Calculated properties

Formula; System; Method; Remark; Result
hydrogen interstitial defect in amorphous In-Ga-Zn oxide of metal composition In:Ga:Zn = 2:1:3; 162-atom model no. 7; HSE06 (relaxed in HSE06) + transition-state theory with r2SCAN prefactors; "a learned potential made the glass; the activation energy is too high, to judge by measurements"; "log10 of the defect's diffusivity in cm²/s (at 100 °C, Fermi level at the conduction band minimum, with trapping at charge -1) -17.1; log10 of the defect's diffusivity in cm²/s (at 200 °C, Fermi level at the conduction band minimum, with trapping at charge -1) -13.9; log10 of the defect's diffusivity in cm²/s (at 300 °C, Fermi level at the conduction band minimum, with trapping at charge -1) -11.8; log10 of the defect's diffusivity in cm²/s (at 400 °C, Fermi level at the conduction band minimum, with trapping at charge -1) -10.3"
an O vacancy near the interface of HfO2 on GaN(0001); 3.3 Å into the amorphous HfO2 from interface 1, the Ga face, (0001), of GaN against HfO2, at a site bonded to 4 Hf, Fermi level at the VBM of GaN, against O2 molecules; HISS; "one site in one model; the defect moves or rebonds away from this site; a lower structure may be missing; not checked against measurements"; formation energy (charge +2) -2.68 eV
added chlorine atom in amorphous Ta50Si20N30; over-barrier hopping only, averaged over simulation cells; r2SCAN + harmonic transition-state theory; "not checked against measurements; a site's energy may be too low, if the glass itself settled; a most stable site has a host atom moved to another place, and a lower one may have been missed; mostly host atoms move at a saddle, so the prefactor is poor; a lower path may have been missed; the glass itself settled at a site, which makes this unsure; the chain of hops may not join up in DFT; for H in metallic glasses such barriers are mostly above the measured ones; a learned potential made the glass; may be off by several orders of magnitude"; "log10 of the diffusivity in m²/s (25 °C) -76.8; log10 of the diffusivity in m²/s (100 °C) -62.7; log10 of the diffusivity in m²/s (400 °C) -37.8"
amorphous indium gallium zinc oxide with an atomic ratio of In:Ga:Zn = 2:3:1; O atom (bonded to 2 In and 1 Ga at 1.83 to 2.19 Å), defect-free, melt-quenched sample 3; HSE06 on r2SCAN geometries; "such values missed their lab check; a learned potential made the glass"; quadrupole coupling C_Q of ¹⁷O -2.20 MHz